Computed values

At the r2SCAN meta-GGA level, Al substituting for Ni in RhNiP (space group P4/nmm) (1 in 8) shows an a-axis lattice constant of 3.503 Å, a c lattice constant of 5.906 Å, an average of the 12 shortest interatomic distances from the doping site of 2.542 Å and a volume change per atom of 1.949 %.
At the r2SCAN meta-GGA level, Ca2 Cu5 Ge4 Zn7 (space group Fmm2) shows a heat of formation of -0.21 eV per atom.
At the r2SCAN+SOC level, the point defect Ta<sub>V</sub> in Fr1 N2 V1 (space group Fd-3m) (substitution level 1/8) shows a calculated max. energy gap near E<sub>F</sub> of 0.852 eV and a calculated E<sub>gap</sub> (HOMO-LUMO) of 0.852 eV.
At the AM05+U level, the point defect Ru<sub>Fe</sub> in Ba3 Fe2 Mg1 O9 (space group P-3m1) (substitution level 1/6) (remark: doubtful) shows a total spin moment m<sub>s</sub> of the cell of 0.149 μ_B and a highest spin moment of any atom of 2.953 μ_B.
At the HSE06 hybrid DFT level, the (0 0 1) Ag1 In1 Sr3 surface (space group Cmcm) (5.6 Å thick film) shows a WF of 2.69 eV.
At the HISS+SOC level, a (10-10) thin film of Au1 Cu1 Pd2 Sn4 (≈11-Å-thick layer) shows a WF of 4.42 eV.
According to DFT (PBEsol), the (11-20) Au1 In1 Sb1 surface (space group P3m1) (6.1 Å thick film) has a WF of 4.45 eV.
According to SG4, the neutral point defect La<sub>Cu</sub> in Cu1 La4 Zn1 (space group P4/mmm) (24-atom supercell) has a DOS near E<sub>F</sub> (about ±0.4 eV) of 1.220 states/eV per atom.
According to optB86b-vdW, the (0 1 0) Cs1 In2 O2 Rb1 surface (space group Cm) (7.1 Å thick film) (remark: doubtful: the cells may differ in a second way, such as a distortion that only some of them made, so their differences needn't come from the stated change) has a conduction band minimum below the vacuum level of 2.39 eV.
At the TASK level, Ge2 O8 Si1 Sn1 (space group Imm2) shows a calculated electronic band gap of 3.32 eV.
According to r2SCAN meta-GGA, the point defect Ru<sub>Si</sub> in zinc-blende SiGe (substitution level 1/16) has an a-axis lattice constant of 5.542 Å and a volume change per atom of -0.084 %.
According to r2SCAN meta-GGA, the point defect Zr<sub>Sc</sub> (site 3 of 3) in Al3 In2 N8 Sc3 (space group R3m) (dopant: Zr, 16.7%) has an a-axis lattice constant of 3.102 Å, a c lattice constant of 61.00 Å, an average of the 6 shortest interatomic distances from the doping site of 2.254 Å and a volume change per atom of 0.546 %.